First-principles data

Within PET-OMat-S (machine-learned potential), the LaZnRhGe2(100) surface (space group No. 119) (8.3 Å slab) is found to have a surface energy of 1.0 J/m².